Formula; Symmetry; System; Functional; m*h,cond (HSE06 bands) [m₀]
InAl2Sb3; Imm2; -; a thermal average over PBEsol's bands (fitted to HSE06's, with spin-orbit coupling); 0.357
2H-SiC; P63mc; carriers: both; a thermal average over PBEsol's bands (fitted to HSE06's, with spin-orbit coupling); 1.179
ZnBe3Se4; P-43m; -; a thermal average over PBEsol's bands (fitted to HSE06's, with spin-orbit coupling); 0.659
wurtzite CdSe; P63mc; carriers: holes; a thermal average over PBEsol's bands (fitted to HSE06's, with spin-orbit coupling); 0.959